tetragonal BaFeP2W in I-4m2
functional: PBEsol+DMFT
largest local d moment surviving at long times in the paramagnet: 1.356 μB
maximum equal-time d-shell moment: 2.084 μB
quasiparticle mass renormalization: 2.119

2H-barium nickelate in P63/mmc
functional: HSE06
theoretical energy gap: 3.3 eV

tellurium-I, (0001) face, t_film = 7.9 Å
functional: WC
work function φ: 5.0 eV
expt.: Te (P3121): work function = 4.8 eV (photoelectric)

monoclinic Ga2In5P3Sb4 in Cm, neutral V_Ga (site 2 of 2), 42-atom host supercell
functional: r2SCAN
avg. 1NN radial relaxation around the defect (+ outward, − inward): -0.502 Å
greatest distance moved by any host atom: 2.166 Å